According to DFT-PBEsol, ZrNb2Mn [P4/mmm] has a volume of 16.8 A^3/atom.
According to r²SCAN+rVV10, MnSnNi6 [P4/mmm] (1 + 1 superlattice) (remark: doubtful) has a formation energy of -0.17 eV atom⁻¹.
At the MVS level, MgHf2In [P4/mmm] shows a density of states N(E) averaged over approximately EF ± 0.4 eV of 0.752 states/eV per atom.
According to optB88-vdW, ordered Mg0.5Cd0.5Se [I-42d] (remark: doubtful: it includes the strain energy of another functional's geometry) has a formation energy of -0.97 eV atom⁻¹.
At the DFT (LDA) level, Ti2AlInN [P2/m] (1 + 1 superlattice) (remark: doubtful: it includes the strain energy of another functional's geometry) shows a formation energy of -1.14 eV atom⁻¹.
At the DFT-PBEsol level, AgCuCdSnS4 [I-4] shows a calculated electronic band gap of 0.00 eV.
According to DFT-r2SCAN, KNaCu2Se2 [P-3m1] has a bulk modulus B of 41 GPa.
According to mBJ, LiTaFeSn [F-43m] has an electron band mass of 0.47 mₑ.
According to DFT-HSE06, zinc cyanamide [R-3m] has a strong-absorption edge at α = 10 × 10⁴ cm⁻¹ of 5.410 eV, a reflectivity at 589 nm of 13.16 %, a refractive index at a wavelength of 589 nm of 2.139, an extinction coefficient at 589 nm of 0.000, a refractive index at a wavelength of 193 nm of 2.496 and an extinction coefficient at 193 nm of 1.639.
At the OFR2 level, Ca4CdSn2 [R-3m] shows a density of states N(E) averaged over approximately EF ± 0.4 eV of 0.235 states/eV per atom.
At the r²SCAN+SOC level, ditungsten boride [I4/mcm] shows a density of states N(E) averaged over approximately EF ± 0.4 eV of 0.489 states/eV per atom.
According to DFT-HSE06, MgNbFeCo [P4/nmm] (1 + 1 superlattice) has a calculated electronic band gap of 0.00 eV.
At the TM level, MoSi2-type Au2Al shows a density of states N(E) averaged over approximately EF ± 0.4 eV of 0.236 states/eV per atom.
At the PBEsol+DMFT level, Rh2Cu3Ni3 [Pmmm] (1 + 1 superlattice) shows a largest long-lived d-shell local moment in the paramagnetic state of 0.293 Bohr magnetons, a maximum instantaneous local moment of a d shell of 1.191 Bohr magnetons and a quasiparticle mass enhancement factor m*/mb of 1.680.
At the HSEsol level, ordered Sr0.5Ca0.5AgP [P-3m1] shows a hole conductivity effective mass (directional harmonic mean) of 0.123 mₑ.
At the PET-OMat-S (machine-learned potential) level, YLuNi4Sb2 [P-3m1] (2 + 2 superlattice) shows a volume of 17.3 A^3/atom.
According to DFT-HSE06, indium bismuthide [P4/nmm] has a calculated electronic band gap of 0.00 eV.
According to DFT-PBEsol, TbYCuInC [Pmmm] (1 + 1 superlattice) has a net magnetic moment μ of 1.23 μ_B/atom.
In experiments on RbF (Fm-3m), the exciton binding energy is 0.8 eV. In experiments on RbF (cubic, Fm-3m), the refractive index is 1.398 (at 589 nm, 298 K). According to HSE06+BSE, rubidium fluoride [Cmcm] has a binding energy of the lowest zero-momentum exciton of 1.435 eV, a lowest optically allowed excitonic transition energy of 6.637 eV and a n(589 nm) with excitonic effects of 1.535.
At the DFT-r2SCAN level, MgLa2CoCd [P4/mmm] shows a density of states N(E) averaged over approximately EF ± 0.4 eV of 0.797 states/eV per atom.
According to SevenNet-0 (machine-learned potential), MgTiIrZn [F-43m] has a volume of 15.6 A^3/atom.
At the DFT-PBEsol level, ordered Sn0.5Si0.5O2 [Cmmm] shows an electron band mass of 0.27 mₑ.
At the DFT-r2SCAN level, Rb2MnBr2Cl2 [I4/mmm] (1 + 1 superlattice) (remark: not the ground state) shows a volume of 31.2 A^3/atom.
At the rSCAN level, ordered BaTa0.5Nb0.5O3 [P4/mmm] (1 + 1 superlattice) shows a density of states N(E) averaged over approximately EF ± 0.4 eV of 0.250 states/eV per atom.